Computed values

| crystal | space group | case | functional | remark | quadrupole coupling eQVzz/h of ⁹⁵Mo [MHz] |
|---|---|---|---|---|---|
| argutite (GeO2) | - | Mo on the Ge site, charge 0, spin 1, about D2h symmetry, nucleus: Mo with 6 O at 1.97 to 1.99 Å, part of the defect and with the most spin | r2SCAN on HSE06 geometries | not checked against measurements | 9.68 |
| 4H-SiC | P6_3mc, hexagonal | Mo at an interstitial site, 4H polytype, charge +2, spin 1, about Cs symmetry, nucleus: Mo with 6 C at 2.13 to 2.30 Å and 6 Si at 2.20 to 2.57 Å, part of the defect and with the most spin | PBEsol on HSE06 geometries | not checked against measurements; the ground state is unsure | -3.35 |
| monoclinic ZrO2 | - | Mo on the Zr site, charge 0, spin 1, about C1 symmetry, nucleus: Mo with 7 O at 2.02 to 2.21 Å, part of the defect and with the most spin | DD-PBE0 on HSE06 geometries | not checked against measurements | -4.09 |